When a neutral vacant Mg site (VMg) in MgHgZn2Te4 (P3m1) (32-atom simulation cell) is calculated with r2SCAN, the average displacement of first-nearest-neighbor atoms away from the defect site is -0.169 Å and the maximum host-atom displacement is 0.173 Å. When the ScSbSe (110) surface (P4/nmm) (t_film = 13.4 Å) is calculated with r2SCAN, the workfunction is 3.9 eV. When PdNiAgIn2 (P3m1) is calculated with HSE06, the average volume per atom is 18 Å^3/atom. We ran BLYP on the Y2CoZn (110) surface (P4/mmm) (t_film = 4.8 Å) and found that its workfunction is 2.1 eV.